* Ge2OF2 in C2/m: r2SCAN+rVV10 calculated VBM–CBM gap 3.50 eV